Computed values

compound	space group	functional	volume [Å³ per atom]
MnCN₂	R3̄m, rhombohedral	DFT-r2SCAN	11.4